Compound  Symmetry  System  Functional  Remark  ΔHf [eV/atom]
CrMnO4  Cmcm, orthorhombic  -  DFT (r2SCAN)  not the ground state  -1.98
HfPtCo2Ni2  P-4m2, tetragonal  superlattice with a 4 + 4 repeat  DFT (PBEsol)  -  -0.45